DFT results

At the r2SCAN with spin–orbit coupling level, holes in orthorhombic lithium gallium disulfide shows a Seebeck coefficient at 900 K (doping 1e+18 per cm³) of 733 μV/K, a Seebeck coefficient at 900 K (doping 1e+19 per cm³) of 535 μV/K, a Seebeck coefficient at 900 K (doping 1e+20 per cm³) of 340 μV/K and a Seebeck coefficient at 900 K (doping 1e+21 per cm³) of 162 μV/K.

According to HSE06 with spin–orbit coupling, holes in CuMgYP2 [No. 156] has a Seebeck coefficient at 900 K (doping 1e+18 per cm³) of 305 μV/K, a Seebeck coefficient at 900 K (doping 1e+19 per cm³) of 376 μV/K, a Seebeck coefficient at 900 K (doping 1e+20 per cm³) of 198 μV/K and a Seebeck coefficient at 900 K (doping 1e+21 per cm³) of 80 μV/K.

At the r2SCAN with spin–orbit coupling level, holes in Ba2MgSi2O7 (dibarium magnesium disilicate) [No. 113] (remark: The holes are so heavy that they may hop rather than move in bands, which the calculation assumes) shows a Seebeck coefficient at 900 K (doping 1e+18 per cm³) of 866 μV/K, a Seebeck coefficient at 900 K (doping 1e+19 per cm³) of 668 μV/K, a Seebeck coefficient at 900 K (doping 1e+20 per cm³) of 469 μV/K and a Seebeck coefficient at 900 K (doping 1e+21 per cm³) of 271 μV/K.

At the r2SCAN with spin–orbit coupling level, electrons in BaCu2SnSe4 (BCTSe) [No. 40] (remark: The undoped crystal's own electrons and holes change the coefficient by 10 μV/K or more up to 10¹⁸ per cm³ at 900 K, and the second set's often at heavier doping and lower temperature too. Those values hang on the gap, and on giving electrons and holes the same relaxation time. r2SCAN usually makes a gap too narrow. HSE06 gives these bands a gap of 1.50 eV) shows a Seebeck coefficient at 900 K (doping 1e+18 per cm³) of -405 μV/K, a Seebeck coefficient at 900 K (doping 1e+19 per cm³) of -377 μV/K, a Seebeck coefficient at 900 K (doping 1e+20 per cm³) of -215 μV/K and a Seebeck coefficient at 900 K (doping 1e+21 per cm³) of -71 μV/K.

According to r2SCAN with spin–orbit coupling, holes in CuPSe4 [C2/c] (remark: The undoped crystal's own electrons and holes change the coefficient by 10 μV/K or more up to 10¹⁸ per cm³ at 600 K and up to 10²⁰ at 900 K, and the second set's often at heavier doping and lower temperature too. Those values, of which some even have their sign reversed, hang on the gap, and on giving electrons and holes the same relaxation time. r2SCAN usually makes a gap too narrow. HSE06 gives these bands a gap of 1.24 eV) has a Seebeck coefficient at 900 K (doping 1e+18 per cm³) of -234 μV/K, a Seebeck coefficient at 900 K (doping 1e+19 per cm³) of -20 μV/K, a Seebeck coefficient at 900 K (doping 1e+20 per cm³) of 374 μV/K and a Seebeck coefficient at 900 K (doping 1e+21 per cm³) of 206 μV/K.

According to r2SCAN with spin–orbit coupling, electrons in MgK6O4 [No. 186] has a Seebeck coefficient at 900 K (doping 1e+18 per cm³) of -568 μV/K, a Seebeck coefficient at 900 K (doping 1e+19 per cm³) of -371 μV/K, a Seebeck coefficient at 900 K (doping 1e+20 per cm³) of -184 μV/K and a Seebeck coefficient at 900 K (doping 1e+21 per cm³) of -49 μV/K.

According to r2SCAN with spin–orbit coupling, electrons in K2MgN4H8 [No. 14] has a Seebeck coefficient at 900 K (doping 1e+18 per cm³) of -539 μV/K, a Seebeck coefficient at 900 K (doping 1e+19 per cm³) of -342 μV/K and a Seebeck coefficient at 900 K (doping 1e+20 per cm³) of -159 μV/K.

According to r2SCAN with spin–orbit coupling, electrons in dolomite calcium magnesium dicarbonate has a Seebeck coefficient at 900 K (doping 1e+18 per cm³) of -762 μV/K, a Seebeck coefficient at 900 K (doping 1e+19 per cm³) of -563 μV/K, a Seebeck coefficient at 900 K (doping 1e+20 per cm³) of -367 μV/K and a Seebeck coefficient at 900 K (doping 1e+21 per cm³) of -183 μV/K.